compound; system; method; remark; energy change from the separated reactants to the product [eV]
2×1-reconstructed Si0.5Ge0.5(100) surface, one F per dimer atom; etch step (*Ge)2(*GeF)SiF + H(g) → (*Ge)2SiHF + *GeF• (H• breaking the Si-Ge dimer bond, from the Si side), reactant-state bonds at one Si centre: r(Si–F) = 1.59 Å, r(Si–Ge) = 2.38/2.39/2.46 Å, cell area = 1.22 nm²; RPBE//r²SCAN+rVV10; "not checked against measurements; one random arrangement of the alloy"; -1.51